First-principles data

Mo(CH2CHCH2)4* → Mo(CH2CHCH2)3* + CH2CHCH2* on Mo(110) precovered with 11.4 H atoms/nm², in-plane cell area 1.75 nm² by optB88-vdW//rev-vdW-DF2 (remark: the same calculation in rev-vdW-DF2 missed its lab check on clean surfaces' barriers) => activation barrier relative to the adsorbed reactant 1.06 eV, transition-state energy relative to that on the clean surface, both referenced to the gas phase 1.39 eV